DFT results

Formula  System  Method  Remark  Mixing enthalpy ΔH_mix with respect to Sn2SSe and Ge2SSe in the same 2D structure [meV per atom]
Sn5GeS3Se3  sheet  rev-vdW-DF2  doubtful: it includes the strain energy of another functional's geometry  -1.304